Crystal; Symmetry; Case; Functional; Result; lab value
MnFeCo2; Imm2; -; MEAM (force field); "G_VRH 52.36 GPa; VRH Young's modulus 144.0 GPa; Hill-averaged Poisson ratio 0.375; longitudinal wave velocity of the polycrystalline aggregate 5.625 km/s; v_t (polycrystal) 2.515 km/s; elastic-constant Debye temperature T_D 374.6 K"; -
Au; Im-3m; (110) surface, 11.5 Å film; MACE-MPA-0 (machine-learned potential); surface energy σ 0.7 J/m^2; Au (Fm-3m): mean surface energy 1.41 J/m² (near melting point)
GeSiO4; Cmmm; (100) surface, 12.1 Å film; HSE06@PBE; IP 9.4 eV; -
alpha-MoSi2; I4/mmm; (110) surface, 6.8 Å film; vdW-DF-C09; surface energy σ 2.7 J/m^2; -